{"formula": "interstitial H in amorphous In-Ga-Zn oxide (In:Ga:Zn = 1:3:2)", "xc": "DFT-r2SCAN", "remark": "a learned potential made the glass; not checked against measurements; the RPA puts such levels lower in energy", "RMS deviation of the transition level E(+1/-1) from its site average (only the hydride considered at q = -1) [eV]": 0.10}